RPBE predicts that Hf at the Σ11 (113)[1-10] symmetric tilt grain boundary in fcc Cu (one solute atom per 0.85 nm²) (remark: the same calculation in r2SCAN missed its lab check) has a segregation energy at the most stable site, relative to a substitutional site in bulk Cu (negative = favorable segregation) of -0.32 eV.